First-principles data

[r2SCAN+rVV10] Rb3K2InBr6 [C2/m]: electron mass (along b) = 0.38 m_e, electron mass (along c) = 0.69 m_e, electron mass (normal to the bc plane) = 34 m_e
[r2SCAN meta-GGA] CaMg2Au4Zn [R-3m]: electrons per atom (filled shells, Au 5d) = 9.8, band centre from the Fermi level (filled shells, Au 5d) = -4.92 eV, electrons per atom (filled shells, Zn 3d) = 10, band centre from the Fermi level (filled shells, Zn 3d) = -7.78 eV
[r2SCAN meta-GGA] MgNiAl4 [Cmcm]: unscreened plasma energy of free electrons = 6.05 eV, least unscreened plasma energy over polarisations = 4.42 eV, lowest plasmon = 15.57 eV, plasmonic quality −ε1/ε2 at 633 nm = 0.43, sunlight absorbed by an opaque piece = 27 %, daylight through a 10 nm film = 14 %
[r2SCAN+U+rVV10] KZnCrCl6 [P-31c]: electrons per atom (filled shells, K 3p) = 6.0, band centre from the valence band top (filled shells, K 3p) = -11.35 eV, electrons per atom (filled shells, Zn 3d) = 10, band centre from the valence band top (filled shells, Zn 3d) = -4.90 eV, electrons per atom (filled shells, Cr 3d) = 4.4, band centre from the valence band top (filled shells, Cr 3d) = -1.89 eV